Computed values

AgIn (P-3m1), +2% biaxial strain in the (0001) plane by PBEsol (remark: doubtful: the k-mesh, or the interpolation on it, may be too coarse) => electronic density of states near the Fermi level (within about 0.2 eV) 0.357 states/eV per atom, average Fermi velocity 9.561 10⁵ m/s
CrWB4 (P-6m2, hexagonal) by PBE => mass per unit volume 9.020 g/cm³, average distance from each atom to its closest neighbor 1.900 angstrom, a 2.972 angstrom, length of lattice vector c 13.43 angstrom, mean distance d_avg of the 10 nearest atoms from the Cr site 2.215 angstrom
B4N3P (P-6m2) by PBE+D3(BJ) (remark: doubtful: the gap is so narrow that the bands may be inverted) => effective mass of electrons 0.06 mₑ
antiperovskite Ca3PbO (Pm-3m), at 3 GPa by HSE03 => calculated E_g^dir 0.161 eV
MgSnSe2 (P4mm, tetragonal) by LDA => average volume per atom 25.3 Å³/atom
MnFeCo2Ni4 (Pmm2, orthorhombic), biaxial ε_∥ = +2.25%, (001) plane by MACE-MPA-0 (machine-learned potential) => average volume per atom 11.5 Å³/atom
CsPbBr3 (Amm2), +1.2% uniaxial strain along [010] by PBEsol => a 5.938 angstrom, cell parameter along the b axis 11.61 angstrom, length of lattice vector c 11.46 angstrom, mass per unit volume 4.873 g/cm³, average distance from each atom to its closest neighbor 3.109 angstrom, minimum distance from Br to its nearest neighbors 2.958 angstrom [measured: unstrained CsPbBr3 (orthorhombic, Pnma): density = 4.86 g/cm³]
Sn2SO, 2D form, +2% equibiaxial in-plane strain by HSE06@PBE => calculated band gap 2.21 eV
NaZnSb (P4/nmm, tetragonal) by PBE => electronic density of states near the Fermi level (within about 0.2 eV) 0.102 states/eV per atom
GaGe (F-43m, cubic) by rSCAN => electronic density of states near the Fermi level (within about 0.2 eV) 0.570 states/eV per atom, average Fermi velocity 7.808 10⁵ m/s
BaPbTi2O6 (Pmm2, orthorhombic), biaxial ε_∥ = +3%, (001) plane by PBEsol => longest Ba–X distance (X = first-shell neighbor) 2.915 angstrom, strain perpendicular to the (001) plane -3.712 %
BiInSeTe2, 2D form by PBE => ionization potential (IP) 5.37 eV